Simulation summary

Formula & Space group & Case & Functional & Result \\
\hline
MgMoN2 & P63/mmc & Er substituting for Mo, 1 in 8 & DFT (PBEsol) & unit cell dimension a 2.946 Å; c lattice constant 10.48 Å; mean dopant-site bond length (CN = 6) 2.216 Å; change in cell volume per atom 3.013 % \\
Pd$_5$In & R32, no. 155 & $\mathrm{Ag_{Pd}}$ center (next to 2 In and 10 Pd), 1 in 20 & r2SCAN meta-GGA & unit cell dimension a 4.846 Å; c lattice constant 13.92 Å; mean dopant-site bond length (CN = 12) 2.826 Å; change in cell volume per atom 0.639 % \\
Sr$_6$IrRh & Amm2, no. 38 & - & r2SCAN meta-GGA & unit cell dimension a 10.00 Å; lattice constant b 4.267 Å; c lattice constant 13.90 Å \\
SrAuSbTe$_3$ & P2$_1$/m, no. 11 & $\mathrm{Bi_{Sb}}$ center, 1 in 4 & DFT (PBEsol) & unit cell dimension a 8.789 Å; lattice constant b 4.392 Å; c lattice constant 9.661 Å; mean dopant-site bond length (CN = 6) 3.107 Å; change in cell volume per atom 0.757 % \\
HgZnSSe & P2221 & Sb substituting for Hg, 1 in 8 & r2SCAN meta-GGA & unit cell dimension a 5.709 Å; lattice constant b 5.963 Å; c lattice constant 5.730 Å; mean dopant-site bond length (CN = 4) 2.746 Å; change in cell volume per atom 0.685 % \\
In$_3$Ga$_3$AlAs$_7$ & P1, no. 1 & - & r2SCAN meta-GGA & unit cell dimension a 4.137 Å; lattice constant b 9.283 Å; c lattice constant 10.12 Å \\
MgPd$_2$Cu & I4/mmm, no. 139 & $\mathrm{Au_{Pd}}$ center (site 1 of 2), 1 in 16 & r2SCAN meta-GGA & unit cell dimension a 4.157 Å; c lattice constant 13.26 Å; mean dopant-site bond length (CN = 8) 2.703 Å; change in cell volume per atom 0.777 % \\
double perovskite Ba$_2$CdReO$_6$ & - & $\mathrm{K_{Ba}}$ center, 1 in 8 & r2SCAN meta-GGA & unit cell dimension a 8.326 Å; mean dopant-site bond length (CN = 12) 3.005 Å; change in cell volume per atom -0.482 % \\